{"compound": "TiN(100) (clean surface)", "system": "bis(cyclopentadienyl)ruthenium adsorbed on a full inhibitor layer of pyridine (bound by pyridine → C5H4N* + ½ H2; 4.5 per nm²), surface cell area 1.78 nm²", "method": "transition-state theory on r2SCAN+rVV10", "remark": "not checked against measurements; with estimated vibrations", "kB T² d ln k_des/dT for molecular desorption at 250 °C [eV]": 0.51, "log10 of the prefactor of molecular desorption in s⁻¹ at 250 °C": 16.3, "log10 k_des (k_des in s⁻¹) for desorption of the intact molecule at 150 °C": 10.2, "log10 k_des (k_des in s⁻¹) for desorption of the intact molecule at 250 °C": 11.4, "log10 k_des (k_des in s⁻¹) for desorption of the intact molecule at 350 °C": 12.1}